{"compound": "Mg3InLa2PtLi", "space_group": "Cm", "method": "DFT (r2SCAN)", "mean distance from Mg to its 12 nearest neighbours [Å]": 3.259, "mean distance from In to its 12 nearest neighbours [Å]": 3.237}